Simulation summary

Crystal, Space group, System, Method, Cell volume per atom [Å3/atom]
ZnGaAlS2O2, C2, +2% biaxial strain in the (001) plane, B1WC, 17